Simulation summary

formula	space group	case	method	density of states within about 0.4 eV of the Fermi level [states/eV per atom]
trigonal barium disilicide	-	neutral Ni interstitial (Niᵢ), 54-atom cell	DFT-r2SCAN	0.280
Ti2InN	P63/mmc	Ba substituting for Ti, 1 in 16	DFT-PBEsol	0.570